rev-vdW-DF2 gives rhombohedral palladium dibromide [R-3m] (in the NiBr2 lattice) a DOS within ~0.2 eV of EF of 1.668 states/eV per atom and an average Fermi velocity of 2.350 10⁵ m/s.